Formula	Space group	System	Theory	Result
Cu2SnTe3	No. 44	P = 1 GPa	r²SCAN	volume per atom 28.2 A^3/atom
In2BSbAs2	No. 44	uniaxially strained by -1% along [100]	PET-MAD-S 1.6 (machine-learned potential)	volume per atom 24.5 A^3/atom
SnSi5N8	F-43m	-	PET-OMAD-S (machine-learned potential)	B_0 278 GPa
Ge2SeTe	No. 8	under biaxial strain of +3% in the (001) plane	r²SCAN	strain energy 6.746 meV atom⁻¹; mean biaxial stress (tension positive) 1.409 GPa
Hg5Se4Te	No. 156	uniaxially strained by -1% along [0001]	HSE03	calculated E_g 0.00 eV
C4H9As7	P21/m	-	r2SCAN+D3(BJ)	volume per atom 15.2 A^3/atom
SrFeBi2O6	No. 146	uniaxially strained by +3% along [0001]	MS1	net magnetic moment μ 0.40 μ_B/atom
Hg3Zn3Se4Te2	No. 156	uniaxially strained by -4.5% along [0001]	Stillinger-Weber (force field)	volume per atom 26.7 A^3/atom